- the gas-phase dissociative ionization e⁻ + SiH2(NMe2) → SiH2 + NMe2⁺ + 2 e⁻: B2GP-PLYP-D3(BJ)//ωB97X-D3(BJ) (remark: not checked against measurements; a ground state's spin is unsure; the ion is taken intact, though it has a lower isomer) thermochemical threshold E_th(0 K) 11.87 eV
- MgO(100) (clean surface), C atom (bonded to H and 2 C) of intact adsorbed acetylacetone (enol), coverage 0.71 per nm²: PBEsol ΔSCF on r2SCAN+rVV10 geometries (remark: at best metastable, as a reacted form is lower; less sure, as electrons probably drifted into a level that the hole pulls down) C 1s binding energy (referenced to the vacuum level of the adsorbate-free surface, calibrated to one measured line) 290.01 eV
- elementary step CH3CH2CH2* → CH3CHCH2* + H* at the Ni/Si-terminated (111) surface of NiSi: r2SCAN+rVV10//rev-vdW-DF2 (remark: the same calculation in rev-vdW-DF2 missed its lab check; the barrier may be too low, as DFT didn't follow the whole path) activation energy from the adsorbed reactant 1.47 eV
- complexation equilibrium [Zn(C6H4O2)(H2O)4](aq) + C6H4O2²⁻(aq) ⇌ [Zn(C6H4O2)2]²⁻(aq) + 4 H2O, ligand, in any protonation state: catecholate: PBE0-D3(BJ)/SMD//B3LYP-D4 with no outer waters (remark: the same calculation in ωB97M-V/SMD missed its lab check; the method's mean absolute error on like measurements is 8.8 log units) log stability constant (log₁₀ K) at 25 °C 24.2
- Al in No. 225, cleavage through a sheet of Rh on Al sites in the (111) plane, 3.63 Rh per nm² or 1 per 4 primitive cells of the plane, neutral cell, cut between atomic planes 2.30 Å apart, with Rh on the relaxed surface after cleaving: r²SCAN electron work function (of the face with Rh) 4.22 eV
- S_i at the asymmetric 70° GB (10 -6 -4 1)/(8 -6 -2 -9), hcp Ru, site ranked 2 of 76 from the most stable by a learned potential, 0.99 solute atoms per nm²: RPBE (remark: not checked against measurements; the solute changed the boundary's structure) impurity segregation energy from the most stable site in the ruthenium bulk (negative if the impurity is bound) -2.57 eV
- dissociation of adsorbed CH3OH into CH2OH* and H* on Si-terminated CoSi2(111): optB88-vdW//rev-vdW-DF2 (remark: the same calculation in rev-vdW-DF2 missed its lab check) activation energy from the adsorbed reactant 1.47 eV, E_TS − E(gas-phase reactant) 0.91 eV
- HF/a-Al2O3 (coverage 9.9 nm⁻², clean starting surface), 1.11 nm² cell: HSE06//r2SCAN+rVV10 (remark: a rebuilt layer, which a real surface needn't reach; one patch of a glass that a learned potential made; the slab may be too thin) valence band edge of the top half of the slab, referenced to the vacuum level -8.44 eV, CBM of the slab's upper half vs. vacuum -1.85 eV